Computed values

With r²SCAN, we obtain for the 193Ir Mössbauer effect in Ti3WIr2 (#123) a Mössbauer quadrupole splitting of iridium of -2.97 mm/s, a principal component of the electric field gradient at the iridium site of -19.3 ×10²¹ V/m² and an Ir quadrupolar asymmetry parameter ηQ of 0.00.
Calculations on the 193Ir Mössbauer effect in Zr2RhIr (#63) with r²SCAN yield a Mössbauer quadrupole splitting of iridium of 3.15 mm/s, a principal component of the electric field gradient at the iridium site of 19.6 ×10²¹ V/m² and an Ir quadrupolar asymmetry parameter ηQ of 0.53.